DFT results

[r²SCAN+rVV10] Sr₂RhBiN [P4/mmm]: bulk modulus = 51.3 GPa
[r²SCAN] ZrTi₆Sn₆ [P6/mmm]: bulk modulus = 98.5 GPa
[r²SCAN+rVV10] Ba₄RhPd [C2/c]: bulk modulus = 10.5 GPa
[r²SCAN] Ti₄NbRu [C2/m]: bulk modulus = 152 GPa